copper antimony disulphide(100) surface (space group Pmn2₁), 7.7 Å slab | DFT-PBEsol | work function φ: 4.55 eV [measured: CuSbS2 (Pnma): work function = 4.86 eV (UPS)]
TiWNi₂(110) surface (space group P4/mmm), 3.7 Å slab | DFT-PBE | work function φ: 3.52 eV
YRh₂Ge₂(100) surface (space group I4/mmm), 8.2 Å slab | DFT-r2SCAN | work function φ: 4.22 eV
D022 NbPd3 (space group I4/mmm), (100) surface, 7.8 Å film | DFT-PBE | work function φ: 4.66 eV
CoNiB2 (space group Pmc21), (010) surface, 3.9 Å film | DFT (LDA) | work function φ: 5.46 eV
TiMo(100) surface (space group Cmmm), 7.9 Å slab | DFT-PBE | work function φ: 3.63 eV
Ni2GeSi (space group P21/m), (010) surface, 6.8 Å film | WC | work function φ: 4.52 eV
ZnPb(110) surface (space group Pm3̄m), 10.4 Å slab | DFT-r2SCAN | work function φ: 4.02 eV
YCu₂(100) surface (space group Imma), 6.4 Å slab | DFT-r2SCAN | work function φ: 3.66 eV
FeB4, (010) film, about 8 Å thick, with P for the outermost B | DFT-PBE | work function φ: 5.17 eV
WMo₂ReS₈ (space group Pm), free-standing 2D crystal, 2-layer stack | DFT (LDA) | work function φ: 4.37 eV
CaAl₂Si₂, film, in (112̄0) orientation,, ~8 Å thick, outermost Ca replaced by Y | DFT-HSE06 (remark: doubtful: this k-mesh is coarse for a metal) | work function φ: 3.82 eV